1. cubic PmPd6Bi [Fm-3m, No. 225]: DFT (PBEsol) density 12.11 g/cm³, states at Fermi level 0.39 per eV per atom
2. cubic RuMoF6 [Fm-3m, No. 225]: r2SCAN+U density 3.91 g/cm³, energy above competing phases 89 meV/atom
3. tetragonal LiBaVS4 [P4/nbm, No. 125]: DFT (PBE) density 2.77 g/cm³, cohesive energy 4.37 eV/atom
4. Rh2HfS6 [P-31m]: r2SCAN+D4 density 5.70 g/cm³, energy above competing phases 173 meV/atom, states at Fermi level 0.83 per eV per atom
5. CsBaRhH6 [F-43m]: DFT (r2SCAN) density 4.29 g/cm³, energy above competing phases 7 meV/atom, cohesive energy 2.98 eV/atom
6. rhombohedral NiReF6 [R-3, No. 148]: PBE+U density 5.40 g/cm³
7. triclinic Mn2VOF5 [P1, No. 1]: r2SCAN+U density 4.05 g/cm³, energy above competing phases 72 meV/atom
8. tetragonal Cs2RbCl3 [P4/mmm, No. 123]: r2SCAN+rVV10 density 3.89 g/cm³, energy above competing phases 5 meV/atom, cohesive energy 3.37 eV/atom
9. monoclinic CrBrCl2 [C2/m, No. 12]: r2SCAN+U+rVV10 density 3.55 g/cm³, energy above competing phases 1 meV/atom
10. tetragonal Mn3GaH [P4mm, No. 99]: DFT (PBE) density 7.45 g/cm³, energy above competing phases -9 meV/atom, cohesive energy 3.40 eV/atom, states at Fermi level 0.44 per eV per atom
11. tetragonal Rb3SbO2Cl4 [P4/mbm, No. 127]: r2SCAN+rVV10 density 3.87 g/cm³, energy above competing phases 68 meV/atom, cohesive energy 3.48 eV/atom
12. cubic MnIrP [F-43m, No. 216]: DFT (r2SCAN) density 10.86 g/cm³, energy above competing phases 184 meV/atom, cohesive energy 5.03 eV/atom, states at Fermi level 0.58 per eV per atom
13. orthorhombic KMnAlH7 [Cmme, No. 67]: DFT (PBE) density 2.33 g/cm³, energy above competing phases 50 meV/atom, cohesive energy 2.49 eV/atom
14. rhombohedral Ba2Pt [R-3m, No. 166]: r2SCAN+rVV10 density 5.86 g/cm³, energy above competing phases -30 meV/atom, cohesive energy 4.19 eV/atom, states at Fermi level 0.44 per eV per atom
15. monoclinic CaTaSiO5 [C2/c, No. 15]: DFT (r2SCAN) density 5.54 g/cm³, energy above competing phases 115 meV/atom, cohesive energy 6.68 eV/atom
16. monoclinic Li3Ga2H8(BH4) [P2/c, No. 13]: DFT (r2SCAN) density 1.59 g/cm³, energy above competing phases 16 meV/atom, cohesive energy 2.70 eV/atom